Computed values

Task: estimate the r2SCAN+SOC result for CeLi<sub>3</sub>Sb<sub>2</sub> (space group P-3m1) (strained +1.2% in shear between [11-20] and [1-100]).
Answer: net moment 0.17 μB per atom

Q: What does PBEsol give for Ni<sub>2</sub>Co<sub>3</sub>IrRu<sub>2</sub> (space group Pmmm) ((001) biaxial strain, ε = -1.5%)?
A: The net moment is 0.66 μB per atom.

Task: estimate the HISS result for Al<sub>2</sub>Co<sub>8</sub>TaW (space group P3m1).
Answer: net moment 1.13 μB per atom

Q: What does AM05 give for NbVO<sub>4</sub> (space group P2<sub>1</sub>/m) (strained +2.25% in shear between [001] and [100])?
A: The net moment is 0.32 μB per atom.